CNVW3 in No. 44, biaxially strained by +3% in the (010) plane; optB86b-vdW; density of states within about 0.2 eV of the Fermi level 0.440 states/eV per atom
Si2WZr3 in No. 42; r²SCAN+SOC; formation energy -0.62 eV per atom
Ga6MgTi in No. 123; MACE-MPA-0 (machine-learned potential); shear modulus (Hill average) 19.85 GPa; Young's modulus (Hill average) 54.58 GPa; elastic constant C11 99.59 GPa; elastic constant C12 55.35 GPa; elastic constant C13 59.13 GPa; elastic constant C33 107.8 GPa
AlGa3O10Sr4 in No. 42; DFT (PBEsol) (remark: doubtful); hole mass (harmonic mean over directions) 1.441 m_e
Cl6InK2Li in No. 164; PBEsol+D3; hole mass (harmonic mean over directions) 1.586 m_e
P3Sc4Se in No. 221; SevenNet-l3i5 (machine-learned potential); formation energy -1.58 eV per atom
Lu3MgN in No. 221; PET-OMAD-S (machine-learned potential); bulk modulus 88 GPa
B1 MgO, biaxially strained by +2.4% in the (110) plane; BEEF-vdW; energy relative to the unstrained cell 11.54 meV/atom; mean in-plane stress, positive in tension 7.996 GPa
ordered AlP0.4As0.6 in No. 119, at 6 GPa; DFT-LDA; calculated smallest direct gap 1.361 eV
AlIn2N4Sc in No. 65, at 3 GPa; OFR2; volume 11.2 Å³ per atom
N3TaV2 in No. 186; SCAN; calculated band gap 0.00 eV
Ag2Cl6GeSr in No. 146; B3PW91; calculated smallest direct gap 4.757 eV
ClIK in No. 8; HSE06 hybrid DFT; elastic Debye temperature 96.26 K
AlBTa in No. 63; HSE06 hybrid DFT; volume 12.4 Å³ per atom
Al3NiPtRu in No. 99; DFT (PBEsol); density of states within about 0.2 eV of the Fermi level 0.296 states/eV per atom; shear modulus (Hill average) 89.97 GPa; Young's modulus (Hill average) 234.3 GPa; elastic constant C11 268.0 GPa; elastic constant C12 181.2 GPa; elastic constant C13 131.7 GPa
InGeSbI6 in P312; HSE06 hybrid DFT; calculated smallest direct gap 1.593 eV
RbSbZn in No. 187; PET-MAD-S 1.6 (machine-learned potential) (remark: without LO-TO splitting); highest zone-center phonon frequency 204 cm⁻¹
Si2Sn in No. 119, biaxially strained by -2% in the (001) plane; DFT-LDA; volume 23.6 Å³ per atom
kesterite CuLi2PS4; PET-OMAD-S+D3(BJ) (machine-learned potential); shear modulus (Hill average) 17.54 GPa; Young's modulus (Hill average) 47.39 GPa; elastic constant C11 71.60 GPa; elastic constant C12 38.26 GPa; elastic constant C13 48.15 GPa; elastic constant C33 64.83 GPa
SnPb5Si2 in Amm2; HSE06 hybrid DFT; formation energy 0.34 eV per atom
MoNiPtW in No. 47; DFT (PBEsol); lowest optical phonon at the zone centre (negative if imaginary) 112.6 cm⁻¹; electron-phonon coupling constant λ 0.607; electrons' mean free path at 300 K 4.710 nm
Rb4ZnSb2 in R-3m; HSE06 hybrid DFT; formation energy -0.49 eV per atom
BaRaSr4S6 in C2/m; r2SCAN meta-GGA; calculated band gap 2.72 eV
GeIrNiTi in No. 119; RPA@r²SCAN; formation energy -0.54 eV per atom